{"formula": "gaseous Os(C9H12)(C6H10)(CO) (C9H12 has SMILES C1=CC2CC=CC(C1)C2, C6H10 has SMILES C=C(C)C(=C)C)", "case": "from the crystal with space group P-1, Z = 2 per primitive cell, hypothetical packing taken from the Ru analogue", "xc": "rev-vdW-DF2", "total dipole moment μ_tot [D]": 3.07, "lowest ω_harm [cm-1]": 60, "mean Os-C bond length [Å]": 2.190}
{"formula": "ZrSiO₄", "sg": "I4₁/amd", "case": "(N_{O}–Al_{Si}) defect complex, charge +3, spin 1/2, about C1 symmetry, nucleus: Al with 4 O at 1.70 to 1.81 Å, part of the defect, 2.94 Å from the atom with the most spin", "xc": "PBEsol on HSE06 geometries", "remark": "the isotropic part lacks core polarization", "²⁷Al Fermi contact coupling A_iso [MHz]": -0.41, "²⁷Al anisotropic hyperfine constant b (A∥ = a + 2b) [MHz]": 0.66}
{"formula": "shorted MIM capacitor with a wurtzite Al₀.₇₅Sc₀.₂₅N(0001) dielectric and V(110) electrodes", "case": "8 cation layers, ordered zigzag-chain alloy, bcc V electrodes lattice-matched to the film, monodomain", "xc": "PBEsol with a finer k-mesh on r2SCAN+rVV10 geometries", "remark": "the same calculation in r2SCAN+rVV10 missed its lab check; the electrode is strained by up to 5.3%; an interface reacted; includes any change in the interface's bonding", "Φ_n(P away from electrode) − Φ_n(P toward electrode) [eV]": -0.51}
{"formula": "amorphous Al₂O₃ surface at a coverage of 7.2 OH per nm²", "case": "C atom (bonded to N and 3 C) of intact adsorbed Ta(NtBu)(NEt2)3, surface coverage 0.45 nm⁻²", "xc": "r2SCAN ΔSCF on r2SCAN+rVV10 geometries", "remark": "not checked against measurements; one small patch, and a learned potential made the glass; the surface is metastable, as it has a lower form; at best metastable, as a reacted form is lower", "core-level C 1s binding-energy shift (relative to C bonded to N and 3 C in gaseous Ta(NtBu)(NEt2)3) [eV]": -0.50, "initial-state part of the C 1s shift (relative to C bonded to N and 3 C in gaseous Ta(NtBu)(NEt2)3) [eV]": 0.11, "final-state (screening) part of the C 1s shift (relative to C bonded to N and 3 C in gaseous Ta(NtBu)(NEt2)3) [eV]": -0.61}
{"formula": "(101) surface of α-cristobalite SiO₂ with 4.9 Q³ silanols/nm²", "case": "band of the Mo-C stretch of CH2 bonded to C and Mo (one mode per cell) at the reacting site after the step O-MoCl4* + AlEt3 → O-MoEtCl3* + AlEt2Cl (earlier: MoCl5 binds at O-H and loses Cl as HCl), 1.6 nm² per periodic cell", "xc": "DFT (PBEsol)", "remark": "another conformer than in r2SCAN+rVV10; the product may have lower forms", "d_avg of the bonds involved in the stretching mode [Å]": 2.095}
{"formula": "clean Ru(0001) single-crystal surface", "case": "ordered monolayer of C6H6O (R-OH → RO* + ½ H2, R = phenyl)", "xc": "rev-vdW-DF2", "remark": "this kind of calculation missed its lab check; at one density or more, a ring has leant over, and binds through its carbons", "optimal packing density among 3.17, 3.97 and 4.54 (lowest energy per molecule) [molecules/nm²]": 3.97}
{"formula": "SiHCl₃ adsorbed at the bare (10-10) facet of GaN", "case": "not dissociated, surface concentration 1.01E14 cm-2", "xc": "r2SCAN+rVV10", "remark": "at best metastable, as a reacted form is lower in r2SCAN+rVV10", "surface distortion energy [eV]": 0.03, "deformation energy of the adsorbate [eV]": 0.04, "interaction energy of the strained adsorbate and surface in the distortion/interaction analysis [eV]": -0.81, "adsorption energy contribution from nonlocal vdW correlation [eV]": -0.35, "adsorption-induced change in zero-point energy [eV]": 0.01, "highest harmonic ν̃ of the adsorbate [cm-1]": 2356}
{"formula": "bare CoSi2(111), ending in a Si-Co-Si trilayer", "case": "P atom (bonded to 3 Cl, and to Co of the surface) of intact adsorbed PCl3, coverage 0.91 per nm²", "xc": "PBEsol ΔSCF on r2SCAN+rVV10 geometries", "remark": "not checked against measurements; at best metastable, as a reacted form is lower", "shift in P 2p3/2 core ionisation energy (binding energy plus adsorbate-free surface work function) relative to phosphorus attached to 3 Cl in PCl₃ gas [eV]": -2.37}
{"formula": "amorphous In-Ga-Zn-O (In:Ga:Zn = 10:1:1)", "case": "O atom (bonded to 2 In and 1 Zn; 3.14 Å from the defect) at an O vacancy holding two H (charge 0; as two H on metals; the missing O was bonded to 3 In and 1 Ga; nearest metals Ga at 1.8 Å, In at 2.3 Å, In at 2.4 Å, In at 2.5 Å and In at 3.6 Å)", "xc": "LAK on r2SCAN geometries", "remark": "such values missed their lab check; a learned potential made the glass; includes a lasting rearrangement of the glass", "electric quadrupole coupling constant C_Q of the O-17 nucleus [MHz]": 4.22}
{"formula": "Al(CH3)3 adsorbed on Rh(211) precovered with 1.7 hfac per nm²", "case": "1.78 nm² cell, hfac: hexafluoroacetylacetonate", "xc": "rev-vdW-DF2", "remark": "this method missed its lab check on clean surfaces; the layer rearranges into a higher form than its reference, and a lower one may exist; an adsorbed state may be short-lived; it may split as it lands; the layer has a lower arrangement that the search missed; the search may have missed a lower arrangement of the layer; the clean surface's cell may differ in width", "coverage-induced change in adsorption energy from the clean surface (positive if weaker) [eV]": 0.05}
{"formula": "otherwise H-passivated (111) surface of Si", "case": "band of the symmetric Si-H stretch of SiH3 bonded to Si (one mode per cell) at the reacting site after the step Si2H6(g) → Si2H5* + H* (at two neighbouring top atoms (bare Si and bare Si)), 1.2 nm² per periodic cell", "xc": "r2SCAN+rVV10", "remark": "the product may have lower forms", "harmonic vibrational wavenumber ν̃ [cm-1]": 2200, "anharmonic frequency (Morse estimate) [cm-1]": 2123, "harmonic wavenumber with deuterium substituted for hydrogen [cm-1]": 1568}
{"formula": "Si₂₂C₂₂O₃₃H₆₆ model of organosilicate glass (SiCOH) with a methyl-to-silicon ratio of 1", "case": "reaction Si-CH3 + CH3OH → Si-OCH3 + CH4 of one molecule with one Si-CH3 bond, single site chosen for a low-energy transition state: bond length 1.84 Å, Si under attack with 3 O and 1 C neighbors, departing C with 3 H and 1 Si neighbors and angles to the bond of 111°, 111° and 112°", "xc": "PBE0-D3(BJ) on r2SCAN+rVV10 geometries", "remark": "not checked against measurements; the glass is a bond-switching model", "pre-reaction complex (PRC) formation energy from the free gas molecule and the empty glass host [eV]": -0.52}
{"formula": "uncovered (0001) face of cobalt", "case": "surface Co atom (bonded to 9 Co, and to Cl of the adsorbate; level with the adsorbate-free surface's top heavy atom; one of 11 alike) beside reacted SnCl4 (split into Sn (on Co) and 4 × Cl (on Co)), surface coverage 1.19 nm⁻²", "xc": "r2SCAN ΔSCF on r2SCAN+rVV10 geometries", "remark": "its lab check passed, but had no case like this; its calibration, in a metal, may not carry over; other products may be lower; about the mean of a spin-split line", "Co 2p3/2 core-level binding energy relative to E_F (calibrated against one experimental peak) [eV]": 778.28}
{"formula": "amorphous In-Ga-Zn oxide (In:Ga:Zn = 2:3:1)", "case": "O atom (bonded to 2 In and 1 Ga; 3.47 Å from the defect) at interstitial H (charge +1; as a hydroxyl; nearest metals Ga at 2.6 Å, Zn at 2.6 Å, In at 2.7 Å, In at 2.7 Å and In at 2.7 Å)", "xc": "HSE06 on r2SCAN geometries", "remark": "such values missed their lab check; a learned potential made the glass; the structure isn't a minimum in HSE06; includes a lasting rearrangement of the glass", "electric quadrupole coupling constant C_Q of the O-17 nucleus [MHz]": 4.53}
{"formula": "amorphous ternary oxide containing indium and gallium in a mole ratio of 2 to 1", "case": "O atom (neighbours Ga at 1.94 Å (which has 5 O), In at 2.13 Å (6 O), In at 2.23 Å (6 O), In at 2.27 Å (6 O)), pristine structure from quench run 3, 1 eV line broadening, absolute energy scale set by the measured peak of ZnO", "xc": "LAK with a full core hole on r2SCAN geometries", "remark": "not checked against measurements; a learned potential made the glass", "O K-edge XAS peak cross-section (1st of 2 peaks) [Mb]": 1.27, "peak absorption cross section at the oxygen K edge (2nd peak out of 2) [Mb]": 0.52}
{"formula": "0.9 HCl/nm² adsorbed on hydroxylated monoclinic ZrO₂(001) with an initial bridging-OH coverage of 7.5 nm⁻²", "case": "1.07 nm² slab cell", "xc": "r2SCAN+rVV10", "VBM of the upper half of the slab vs. vacuum [eV]": -6.96, "lowest unoccupied state in the upper half of the slab, referenced to the vacuum level [eV]": -2.80}
{"formula": "amorphous In-Ga-Zn-O (In:Ga:Zn = 1:1:2)", "case": "O atom (bonded to 1 In, 1 Ga and 2 Zn; 3.07 Å from the defect) at an O vacancy holding two H (charge +2; as one H on metal and a hydroxyl; the missing O was bonded to 2 In and 2 Zn; nearest metals Zn at 1.9 Å, In at 2.2 Å, In at 2.5 Å, Zn at 2.6 Å and Ga at 3.3 Å)", "xc": "HSE06 on r2SCAN geometries", "remark": "such values missed their lab check; a learned potential made the glass", "electric quadrupole coupling constant C_Q of the O-17 nucleus [MHz]": -2.13}
{"formula": "SiH₄* on Ni/Si-terminated NiSi(111) bearing 1.9 pre-adsorbed N,N′-dimethylacetamidinate (Me-amd) ligands per nm²", "case": "1.54 nm² cell, Me-amd: N,N'-dimethylacetamidinate", "xc": "optB88-vdW//rev-vdW-DF2", "remark": "the same calculation in rev-vdW-DF2 missed its lab check on clean surfaces; an adsorbed state may be short-lived; the search may have missed a lower arrangement of the layer", "adsorbate binding energy (negative = attractive) [eV]": -0.37}
{"formula": "H interstitial near the Ge(001) interface with GeO₂", "case": "0.1 Å into the Ge from interface 2, bonded to 1 O at charge +1, bonded to 1 O at charge -1", "xc": "hybrid DFT (HSE06)", "remark": "one site in one model; shallow levels aren't counted; the H stays a proton, with its electrons on the stack's own atoms", "equilibrium charge state at E_F = E_VBM of Ge [e]": 1, "stable charge state at the Ge CBM [e]": -1}
{"formula": "Ni(iPr-dad)2 adsorbed on Al-terminated Ni2Al3(10-11)", "case": "iPr-dad: 1,4-diisopropyl-1,4-diazabutadiene", "xc": "rev-vdW-DF2", "smallest bond length between Ni of the adsorbate and Al of the surface [Å]": 2.53, "smallest bond length between N of the adsorbate and Al of the surface [Å]": 1.99, "smallest bond length between C of the adsorbate and Al of the surface [Å]": 2.35, "maximum C-C bond length within the adsorbate [Å]": 1.54, "longest intra-adsorbate C-N bond length [Å]": 1.52, "longest intra-adsorbate Ni-N bond length [Å]": 2.17}
{"formula": "the reaction Ir(acac)3(g) + 5/4 CH3OH(g) → Ir(s) + 4 CH3CHO(g) + 5/2 C2H4(g) + 13/4 CO(g)", "case": "acac: acetylacetonate", "xc": "ωB97M(2) with measured sublimation enthalpies", "remark": "the same calculation in ωB97M-V missed its lab check", "reaction enthalpy at 298 K [eV]": 5.04}
{"formula": "4H-SiC", "case": "(Oᵢ–Cl_{C}) defect complex, 4H polytype, charge +1, Cs symmetry, local vibrational mode: the only one, an asymmetric Si-O-Si stretch", "xc": "DFT (r2SCAN)", "remark": "the structure may be metastable in r2SCAN; may depend on the cell's size and k-points", "Δω_harm (¹⁶O → ¹⁸O at the defect O) [cm-1]": -42.5}
{"formula": "OH-terminated amorphous InGaZnO₄ (6.9 OH nm⁻²)", "case": "band of the Ga-O stretch of OH bonded to Ga (one mode per cell) at the reacting site before the step O-H* + O-SiMe2(NMe2)* → (O)2SiMe2* + HNMe2 (earlier: SiMe2(NMe2)2 binds at O-H and loses NMe2 as HNMe2), 1.2 nm² per periodic cell", "xc": "DFT (PBEsol)", "remark": "one small patch, and a learned potential made the glass", "d_avg of the bonds involved in the stretching mode [Å]": 1.831}
{"formula": "ordered Mg₀.₅Zn₀.₅Se", "sg": "P-4m2", "case": "Pᵢ defect, ordered phase of the alloy", "xc": "DD-RSH-CAM", "r_min(P–Se), charge state q = +1 [Å]": 2.29, "r_min(P–Se), charge state q = 0 [Å]": 2.21, "r_min(P–Zn), charge state q = -1 [Å]": 2.27}